Computed values

Within SevenNet-l3i5 (machine-learned potential), DyZnAl (P-62m) is found to have an elastic stiffness coefficient c44 of 30.86 GPa, a ν_VRH of 0.355, a vL (polycrystal) of 3.804 km/s, a vt (polycrystal) of 1.805 km/s and a Debye temperature from elastic constants of 221.6 K.
Nb5TiC3N3 (P3m1) was studied in PET-OMat-S (machine-learned potential), where its elastic stiffness coefficient c44 equals 89.87 GPa, its ν_VRH equals 0.286, its vL (polycrystal) equals 7.886 km/s, its vt (polycrystal) equals 4.314 km/s and its Debye temperature from elastic constants equals 638.8 K.
Within PET-MAD-S 1.6 (machine-learned potential), TiPtSi2 (Pmmm) (remark: doubtful: it relaxed to a cell whose proportions differ from the given one's by over 8%) is found to have an elastic stiffness coefficient c44 of 57.09 GPa, a ν_VRH of 0.357, a vL (polycrystal) of 5.174 km/s, a vt (polycrystal) of 2.440 km/s and a Debye temperature from elastic constants of 339.2 K.
CaCu2Ga (R-3m) was studied in PET-OMAD-S (machine-learned potential), where its elastic stiffness coefficient c44 equals 14.47 GPa, its ν_VRH equals 0.284, its vL (polycrystal) equals 4.266 km/s, its vt (polycrystal) equals 2.344 km/s and its Debye temperature from elastic constants equals 294.5 K.
In6AlSb7 (R3) was studied in vdW-DF3-opt1, where its elastic stiffness coefficient c44 equals 17.64 GPa, its ν_VRH equals 0.300, its Vickers hardness HV from an empirical formula equals 3.013 GPa, its vL (polycrystal) equals 3.573 km/s, its vt (polycrystal) equals 1.911 km/s and its Debye temperature from elastic constants equals 196.1 K.
W2Mo5 (I4/mmm) was studied in SevenNet-l3i5 (machine-learned potential), where its elastic stiffness coefficient c44 equals 43.54 GPa, its ν_VRH equals 0.409, its vL (polycrystal) equals 5.304 km/s, its vt (polycrystal) equals 2.084 km/s and its Debye temperature from elastic constants equals 279.2 K.
Within PET-OMat-S (machine-learned potential), NiAgIr6 (P4/mmm) (on the lattice of PtAgIr6) is found to have an elastic stiffness coefficient c44 of 108.2 GPa, a ν_VRH of 0.311, a vL (polycrystal) of 4.366 km/s, a vt (polycrystal) of 2.287 km/s and a Debye temperature from elastic constants of 309.1 K.
Within MACE-MPA-0 (machine-learned potential), In4AlSb4As (I-4m2) is found to have an elastic stiffness coefficient c44 of 27.16 GPa, a ν_VRH of 0.312, a Vickers hardness HV from an empirical formula of 2.899 GPa, a vL (polycrystal) of 3.677 km/s, a vt (polycrystal) of 1.921 km/s and a Debye temperature from elastic constants of 198.5 K.
Within PBEsol, Hg5ZnS2Te4 (P3m1) (in the unit cell of Cd5ZnS2Te4) is found to have an elastic stiffness coefficient c44 of 12.22 GPa, a ν_VRH of 0.370, a vL (polycrystal) of 3.027 km/s, a vt (polycrystal) of 1.374 km/s and a Debye temperature from elastic constants of 148.7 K.
NaLaSn2O6 (P4/mmm) was studied in MACE-MPA-0 (machine-learned potential), where its elastic stiffness coefficient c44 equals 61.91 GPa, its ν_VRH equals 0.290, its vL (polycrystal) equals 6.471 km/s, its vt (polycrystal) equals 3.522 km/s and its Debye temperature from elastic constants equals 490.1 K.
Within PET-OMAD-S (machine-learned potential), Pd2S3 (R-3) is found to have an elastic stiffness coefficient c44 of 25.30 GPa, a ν_VRH of 0.324, a vL (polycrystal) of 4.256 km/s, a vt (polycrystal) of 2.171 km/s and a Debye temperature from elastic constants of 277.1 K.
Within PET-OMAD-S (machine-learned potential), Hf2ScN (R3m) is found to have an elastic stiffness coefficient c44 of 46.01 GPa, a ν_VRH of 0.276, a vL (polycrystal) of 4.391 km/s, a vt (polycrystal) of 2.444 km/s and a Debye temperature from elastic constants of 314.1 K.
Within PET-OMat-S (machine-learned potential), Al3As2Sb (P-3m1) is found to have an elastic stiffness coefficient c44 of 29.87 GPa, a ν_VRH of 0.293, a vL (polycrystal) of 4.905 km/s, a vt (polycrystal) of 2.654 km/s and a Debye temperature from elastic constants of 322.6 K.
Ta4Al3 (I4/mmm) was studied in PET-OMAD-S (machine-learned potential), where its elastic stiffness coefficient c44 equals 65.83 GPa and its ν_VRH equals 0.374.
Within MACE-MPA-0 (machine-learned potential), Co12PdRu3 (P-6m2) is found to have an elastic stiffness coefficient c44 of 81.43 GPa, a ν_VRH of 0.286, a vL (polycrystal) of 5.826 km/s, a vt (polycrystal) of 3.190 km/s and a Debye temperature from elastic constants of 464.3 K.
Zr3Co2Cu (P4/mmm) was studied in EAM (force field), where its elastic stiffness coefficient c44 equals 74.09 GPa, its ν_VRH equals 0.346, its vL (polycrystal) equals 4.850 km/s, its vt (polycrystal) equals 2.355 km/s and its Debye temperature from elastic constants equals 311.8 K.
Within PET-OMat-S (machine-learned potential), Y4SiSe3 (I4/mmm) is found to have an elastic stiffness coefficient c44 of 25.73 GPa, a ν_VRH of 0.256, a vL (polycrystal) of 4.926 km/s, a vt (polycrystal) of 2.820 km/s and a Debye temperature from elastic constants of 322.0 K.
MoCo3Si5 (I-4m2) was studied in GFN1-xTB (tight binding), where its elastic stiffness coefficient c44 equals 56.61 GPa, its ν_VRH equals 0.355, its vL (polycrystal) equals 6.552 km/s, its vt (polycrystal) equals 3.107 km/s and its Debye temperature from elastic constants equals 427.7 K.
PdNi2Zn (P4/mmm) (in the unit cell of PdNi2Al) was studied in PET-OMat-S (machine-learned potential), where its elastic stiffness coefficient c44 equals 85.72 GPa, its ν_VRH equals 0.362, its vL (polycrystal) equals 4.977 km/s, its vt (polycrystal) equals 2.312 km/s and its Debye temperature from elastic constants equals 334.1 K.
Within PET-MAD-S 1.6 (machine-learned potential), Y3Hg2Al7 (R-3m) is found to have an elastic stiffness coefficient c44 of 24.57 GPa, a ν_VRH of 0.321, a vL (polycrystal) of 4.583 km/s, a vt (polycrystal) of 2.351 km/s and a Debye temperature from elastic constants of 288.2 K.
Ba3ScBi2O9 (P-3m1) was studied in MACE-MPA-0 (machine-learned potential), where its elastic stiffness coefficient c44 equals 77.43 GPa, its ν_VRH equals 0.241, its vL (polycrystal) equals 5.428 km/s, its vt (polycrystal) equals 3.171 km/s and its Debye temperature from elastic constants equals 416.5 K.
TlSiP (R3m) was studied in PBEsol, where its elastic stiffness coefficient c44 equals 29.32 GPa, its ν_VRH equals 0.274, its vL (polycrystal) equals 4.262 km/s, its vt (polycrystal) equals 2.378 km/s and its Debye temperature from elastic constants equals 272.0 K.
Within PET-OMat-S (machine-learned potential), TiNbN (P4/nmm) (in the unit cell of ZrNbN) is found to have an elastic stiffness coefficient c44 of 67.52 GPa, a ν_VRH of 0.301, a vL (polycrystal) of 5.820 km/s, a vt (polycrystal) of 3.103 km/s and a Debye temperature from elastic constants of 422.2 K.
Within PET-MAD-S 1.6 (machine-learned potential), GaAl6P4As3 (R3m) is found to have an elastic stiffness coefficient c44 of 38.68 GPa, a ν_VRH of 0.252, a Vickers hardness HV from an empirical formula of 6.647 GPa, a vL (polycrystal) of 6.437 km/s, a vt (polycrystal) of 3.707 km/s and a Debye temperature from elastic constants of 440.8 K.
GdAlH6 (R-3m) was studied in PET-OMat-S (machine-learned potential), where its elastic stiffness coefficient c44 equals 32.05 GPa, its ν_VRH equals 0.214, its vL (polycrystal) equals 5.382 km/s, its vt (polycrystal) equals 3.247 km/s and its Debye temperature from elastic constants equals 518.9 K.
Rb5AgO2Se (P4/mmm) was studied in MACE-MPA-0 (machine-learned potential), where its elastic stiffness coefficient c44 equals 5.79 GPa, its ν_VRH equals 0.302, its vL (polycrystal) equals 3.057 km/s, its vt (polycrystal) equals 1.629 km/s and its Debye temperature from elastic constants equals 168.7 K.
Within SevenNet-l3i5 (machine-learned potential), CaSnC2O6 (R-3) is found to have an elastic stiffness coefficient c44 of 22.23 GPa, a ν_VRH of 0.343, a vL (polycrystal) of 5.184 km/s, a vt (polycrystal) of 2.536 km/s and a Debye temperature from elastic constants of 354.8 K.
Within PET-MAD-S 1.6+D3(BJ) (machine-learned potential), Mg2SnS4 (I-42m) is found to have an elastic stiffness coefficient c44 of 26.50 GPa, a ν_VRH of 0.307, a vL (polycrystal) of 4.268 km/s, a vt (polycrystal) of 2.251 km/s and a Debye temperature from elastic constants of 257.2 K.
Cu8Ga (I4/mmm) was studied in GFN1-xTB (tight binding), where its elastic stiffness coefficient c44 equals 14.88 GPa, its ν_VRH equals 0.432, its vL (polycrystal) equals 3.124 km/s, its vt (polycrystal) equals 1.081 km/s and its Debye temperature from elastic constants equals 149.9 K.
Within PET-OMat-S (machine-learned potential), Eu3TiPt4 (P4/mmm) is found to have an elastic stiffness coefficient c44 of 30.27 GPa, a ν_VRH of 0.368, a vL (polycrystal) of 3.182 km/s, a vt (polycrystal) of 1.456 km/s and a Debye temperature from elastic constants of 176.6 K.
Ga4Al3PAs6 (R3m) was studied in SevenNet-0 (machine-learned potential), where its elastic stiffness coefficient c44 equals 27.38 GPa, its ν_VRH equals 0.299, its Vickers hardness HV from an empirical formula equals 4.593 GPa, its vL (polycrystal) equals 4.972 km/s, its vt (polycrystal) equals 2.661 km/s and its Debye temperature from elastic constants equals 310.2 K.
Within PET-OMAD-S (machine-learned potential), In5SiS4 (I4/m) is found to have an elastic stiffness coefficient c44 of 22.76 GPa, a ν_VRH of 0.294, a vL (polycrystal) of 4.201 km/s, a vt (polycrystal) of 2.268 km/s and a Debye temperature from elastic constants of 271.1 K.